According to r2SCAN-D4//PBE0-D3(BJ), the gas-phase reaction GaMe2(NH2) → GaMe(NH2) + Me (remark: not checked against measurements) has a bond dissociation enthalpy at 298 K of 297.0 kJ/mol.
According to transition-state theory on rev-vdW-DF2//r2SCAN+rVV10, the reaction Mo(cht)(CO)2* + H2 → Mo(cht)(CO)2(H2) (which leaves the surface) on amorphous Al2O3 with 7.2 OH per nm², carrying the product of Mo(cht)(CO)3 → Mo(cht)(CO)2* + CO (10 Pa gas pressure, 1.11 nm² cell) (remark: not checked against measurements; one patch of a glass that a learned potential made; the slab has a lower form) has a Arrhenius activation energy of the reaction from the adsorbed state (250 °C) of 0.83 eV, a log10 of the rate constant of the reaction from the adsorbed state in s⁻¹ (250 °C) of 3.8, a log10 of the reverse rate constant in s⁻¹ (250 °C) of 9.8, a Arrhenius activation energy of desorption of the gaseous product (250 °C) of 0.80 eV, a log10 of the rate constant of desorption of the gaseous product in s⁻¹ (250 °C) of 10.8 and a log10 of the reaction probability per collision (250 °C) of -9.2.
According to HSE, V_O in low-density a-InGaZnO₄ (4.75 g/cm³) (168-atom supercell, sample 5, EF at the CBM, referenced to ½O₂) (remark: a learned potential made the glass; not checked against measurements; corrected for the glass's own relaxation) has a lowest formation energy plus long-range migration barrier (charge +2) of 4.47 eV.
According to GGA-PBEsol, Ti_4 cluster on α-cristobalite SiO₂(101) with 4.9 single silanols per nm² (best structure from the search, no reaction with the substrate) (remark: the same calculation in r2SCAN+rVV10 missed its lab check; may include a change of the surface itself; rests on an intact structure that is metastable against reacting with the surface) has a binding energy per atom against isolated adatoms (positive if bound) of 2.14 eV, an energy to detach one atom as an isolated adatom of 3.11 eV, an energy per atom relative to the bulk metal of 2.34 eV, a binding energy per atom against free atoms (positive if bound) of 3.48 eV and an energy to split into adsorbed clusters of 2 and 2 atoms of 1.02 eV.
At the optB88-vdW//r2SCAN+rVV10 level, the reaction RuO4 → RuO3* + O* at a full inhibitor layer of iodoethane (bound by EtI → C2H4* + I* + ½ H2; 2.5 per nm²) on clean ruthenium (0001) surface (1.57 nm² supercell) (remark: not checked against measurements; from a constrained structure, not a true saddle; the inhibitors move aside, over an unknown barrier) shows a transition-state energy (relative to the separated reactants) of -3.63 eV and a shift of the transition-state energy by the inhibitor (inhibited less uninhibited surface, each at its best site) of 0.94 eV.
At the ωB97M-V//PBE0-D3(BJ) level, gaseous NbCl3 shows a ground-state spin multiplicity of 3.
According to r2SCAN+rVV10//rev-vdW-DF2, Mo(HCl)(NH₂)Cl₄(ads) on β-Mo₂N(001) (Mo/N-term.) (remark: the same calculation in rev-vdW-DF2 missed its lab check; may include the slab's own magnetism; some starts fell apart, so it may be short-lived) has a formation energy (against Mo(s), HCl(g), NH3(g) and H2(g)) of -5.31 eV.
According to r²SCAN, Sb in place of Si at the Σ = 5 (310) symmetric tilt grain boundary (tilt axis [001]) in fluorite CoSi₂ (1 solute atom per 0.89 nm²) (remark: not checked against measurements) has a segregation energy from a substitutional site in bulk CoSi2 (negative if bound) (most stable site) of -0.75 eV.
According to scalar-relativistic ωB97M-V, the molybdenum–antimony neutral-atom pair in isolation (lowest potential curve found, separated-atom asymptote set to zero) (remark: not checked against measurements) has an interaction energy (2.4 Å apart) of -1.624 eV.
At the r2SCAN on r2SCAN+rVV10 geometries level, a C atom (bonded to 2 H, C and Sb; one of 3 alike) of gaseous triethylantimony (SbEt3) (isolated molecular species) shows a Bader charge of C (ground state) of -0.31 e and a Bader charge of C (with the core hole, counting its charge) of -1.16 e.
At the ωB97M-V//ωB97X-D3(BJ) level, gaseous CH2CH2SH (remark: not checked against measurements) shows an adiabatic ionization energy (the cation is rearranged) of 6.64 eV.
According to rev-vdW-DF2//r2SCAN+rVV10, F-containing a-HfO₂ with 5.0 HF/nm² adsorbed (rearranged structure) (1.20 nm² surface cell) (remark: a rebuilt layer, which a real surface needn't reach; one patch of a glass that a learned potential made) has a shift of the vacuum level from the unmodified surface (against the potential deep in the slab) of -0.11 eV.
According to harmonic transition-state theory on rev-vdW-DF2, the Ir(CH₂CCH₂)(CO)₃* fragmentation step giving Ir(CO)₃* + CH₂CCH₂* on an Ir(211) slab (remark: this method missed its lab check on barriers) has a log10 of the forward rate constant in s⁻¹ (200 °C) of 9.0, a log10 of the forward rate constant in s⁻¹ (300 °C) of 9.7, a log10 of the forward rate constant in s⁻¹ (400 °C) of 10.2 and a log10 of the backward rate constant in s⁻¹ (300 °C, per site at unit coverages) of -1.6.
According to HSE, Sc,W-codoped polar orthorhombic HfO₂ (Pca2₁) with 6.25% Sc and 3.12% W on the cation sites (zero external stress, random alloy modelled by one Hf₂₉Sc₂WO₆₄ SQS) (remark: not checked against measurements) has a mean optical permittivity of 4.47.
At the r2SCAN-D4//ωB97X-D3(BJ) level, gaseous CH2NMe2 (name: dimethylaminomethyl radical) (remark: not checked against measurements) shows a vertical ionization energy of 6.41 eV.
At the r2SCAN ΔSCF level, a metal with a share of the trapped electrons at interstitial H (charge -1; with two electrons trapped on metals) in amorphous In-Ga-Zn-O (In:Ga:Zn = 2:1:3) (remark: not checked against measurements; a learned potential made the glass; some sites may ionize in a larger cell; most sites include a lasting rearrangement of the glass; most sites are probably less stable than at charge +1) shows a scatter (1σ) of the core-level In 3d binding-energy shift (over 6 sites where that is In) of 0.34 eV.
At the HSE level, Pca21-phase Hf₀.₅Zr₀.₅O₂ with calcium on 3.12% of its cation sites, 1.56% of its O sites vacant to compensate and a further 3.12% vacant without compensation (zero external stress, random alloy modelled by one Zr₁₆Hf₁₅CaO₆₁ SQS) (remark: not checked against measurements) shows a Hill bulk modulus of 210 GPa and a Hill shear modulus of 104 GPa.
At the r2SCAN+rVV10//rev-vdW-DF2 level, the reaction Ta((CH3)3CN)(N(CH3)2)2(NH)* → Ta((CH3)3CN)(HN(CH3)2)(N(CH3)2)N* on N-terminated ε-TaN(10-11) (remark: the same calculation in rev-vdW-DF2 missed its lab check) shows an activation barrier from the adsorbed reactant of 1.24 eV.
At the LDA on r2SCAN+rVV10 geometries level, a free-standing (01-11) film of 6 cation layers cut from hexagonal (P-3m1) La2O3 (2×1 slab supercell, top and bottom each binding 5 H₂O per 55 Å² cell, (hkl) in the 3.9 × 3.9 × 6.1 Å setting) (remark: the same calculation in r2SCAN+rVV10 missed its lab check) shows a surface energy (mean of both faces, relative to the crystal and free H2O at 0 K) of -1.21 J/m2 and an energy change from the bare film (per H2O taken up, negative if favorable) of -1.408 eV.
According to r2SCAN+rVV10//rev-vdW-DF2, CH2C(O)CHNCHO adsorbed on Cu(111) (remark: the same calculation in rev-vdW-DF2 missed its lab check) has a formation energy (against CH4(g), H2O(g), NH3(g) and H2(g)) of 6.36 eV.
According to PBE0-D3(BJ)/SMD//B3LYP-D4, the aqueous cleavage of the P-O bond of PO(OH)2-OPO(OH)2 (a cluster model of phosphosilicate glass) by water (3 further explicit waters, in pure water, direct path with no adduct) (remark: this method missed its lab check) has a Gibbs energy of the reactant complex relative to the separated reactants (25 °C) of -51.1 kJ/mol, a Gibbs energy of the transition state relative to the separated reactants (P-O forms, P-O breaks and 3 H transfers, 25 °C) of 56.7 kJ/mol and a Gibbs energy of the product complex relative to the separated reactants (25 °C) of -76.5 kJ/mol.
At the harmonic transition-state theory on RPBE//rev-vdW-DF2 level, the Si(CH₃)₂(OH)* fragmentation step giving Si(CH₃)₂* + OH* on an W(110) slab shows a log10 of the forward rate constant in s⁻¹ (200 °C) of 6.9, a log10 of the forward rate constant in s⁻¹ (300 °C) of 8.0, a log10 of the forward rate constant in s⁻¹ (400 °C) of 8.8 and a log10 of the backward rate constant in s⁻¹ (300 °C, per site at unit coverages) of 7.4.
At the r2SCAN on r2SCAN+rVV10 geometries level, a freestanding HfO₂ membrane with (-111) faces and 6 cation layers, derived from the monoclinic P21/c polymorph (clean film with 2 Dy on the Hf sublattice and 1 O vacancy per cell (A = 44 Å²), Dy in the second-outermost cation layer) (remark: not checked against measurements) shows a solution energy (taking up bixbyite Dy2O3 and giving off monoclinic HfO2) of 0.497 eV per Dy and a change on doping in the vacuum-level step (face near the dopants minus far face) of -0.07 eV.
At the r2SCAN-D4/SMD//B3LYP-D4 level, the aqueous cleavage of the Si-N bond of Si(OH)3-NH2 (a cluster model of silicon nitride) by water (helped by NH4⁺) (3 extra explicit H2O, [etchant] = 1 M, associative pathway) (remark: this method missed its lab check; ωB97M-V's Si-N barriers are far below those from measured etch rates) shows a Gibbs energy barrier at 25 °C (largest rise from the reactants or any minimum reached first) of 21.1 kJ/mol and a log10 of the Eyring rate per bond in s⁻¹ (25 °C, 1 mol/L of etchant) of 9.1.
According to harmonic transition-state theory on r2SCAN+rVV10//rev-vdW-DF2, SiBr₂CH₃(ads) → SiBrCH₃(ads) + Br(ads) on Si-terminated C54-phase TiSi₂(111) (remark: the same calculation in rev-vdW-DF2 missed its lab check on barriers) has a log10 of the forward rate constant in s⁻¹ (200 °C) of 11.6, a log10 of the forward rate constant in s⁻¹ (300 °C) of 11.8, a log10 of the forward rate constant in s⁻¹ (400 °C) of 11.9 and a log10 of the backward rate constant in s⁻¹ (300 °C, per site at unit coverages) of 10.5.
At the HSE06-D3(BJ)//r2SCAN+rVV10 with a CCSD(T) cluster correction level, the etch step (*Si)(*SiH)2SiCl + HCl(g) → (*SiH)2SiCl2 + *SiH (HCl breaking the Si-Si back bond) on hydrogen-terminated silicon (110) with one Si-H bond per top-layer atom (1.25 nm² surface cell) (remark: not checked against measurements) shows an adsorption energy before reaction (negative if bound) of -0.17 eV and a reaction energy (from the separated reactants to the product) of -0.39 eV.
At the PBEsol ΔSCF on HSE06 geometries level, a Si atom (bonded to 4 O at 1.59 to 1.62 Å; 4.0 Å into the amorphous SiO2 from the interface) in a stack of SiO2 on 3C-SiC(001) (remark: atoms' shifts narrowly missed their lab check; one small model of the interface; the frozen core made Si's shifts 12% too large in test molecules; includes this model's interface dipole) shows a core-level Si 2p binding-energy shift (relative to the mean line inside the 3C-SiC) of 2.17 eV, an initial-state part of the Si 2p shift (relative to the mean line inside the 3C-SiC) of 0.56 eV and a final-state (screening) part of the Si 2p shift (relative to the mean line inside the 3C-SiC) of 1.61 eV.
At the transition-state theory on optB88-vdW//r2SCAN+rVV10 level, the reaction MoCl5 → MoCl4* + Cl* at a full inhibitor layer of 1,2,4-triazole (bound by triazole → C2H3N3*; 2.6 per nm²) on clean molybdenum (110) surface (10 Pa gas pressure, 1.54 nm² cell) (remark: not checked against measurements; an upper limit; with estimated vibrations) shows a log10 of the net rate per site in s⁻¹, ignoring competing reactions (250 °C) of 4.1, a log10 of the net rate per site in s⁻¹, ignoring competing reactions (400 °C) of 4.1 and a log10 of the net rate per site in s⁻¹, ignoring competing reactions (550 °C) of 4.0.
At the r²SCAN level, Hf vacancy in Hf2Si in I4/mcm (remark: not checked against measurements) shows a migration volume (along c) of 2.3 Å³, a Vineyard attempt frequency (along c) of 7.8 THz and a magnitude of the saddle's imaginary frequency (along c) of 2.5 THz.
According to r2SCAN+rVV10, one Rh atom on free-standing monolayer 1H-MoS2 with three empty S columns about one ring (remark: this method missed its lab check) has a binding energy (at its deepest site, against the free atom, positive if bound) of 5.58 eV, an energy relative to the free atom (at the transition state for passing through) of -4.62 eV, an energy relative to bulk Rh (at its deepest site) of 0.21 eV, an energy relative to bulk Rh (at the transition state for passing through) of 1.17 eV, an energy relative to an adatom on the pristine sheet (at its deepest site) of -2.60 eV and an energy relative to an adatom on the pristine sheet (at the transition state for passing through) of -1.63 eV.
At the rev-vdW-DF2 level, the NO* adlayer on hexagonal MoSi₂(10-11) (Si termination) (surface cell area 1.07 nm²) (remark: not checked against measurements; the surface itself rearranges; at best metastable in rev-vdW-DF2) shows a mean adsorption energy per adsorbate (negative if bound) (4.7 per nm²) of -2.31 eV, a mean adsorption energy per adsorbate (negative if bound) (6.6 per nm²) of -2.08 eV, a mean adsorption energy per adsorbate (negative if bound) (7.5 per nm²) of -1.96 eV and a mean adsorption energy per adsorbate (negative if bound) (9.4 per nm²) of -1.83 eV.
At the r2SCAN+rVV10 level, brookite TiO₂(001) (Pbca, free-standing slab, 6 cation layers) (orientation given in the axes of a 9.2 × 5.4 × 5.1 Å cell, both faces clean) (remark: not checked against measurements; the k-mesh can miss a band edge) shows an electron affinity (from the bulk band edge, mean of both faces) of 4.75 eV.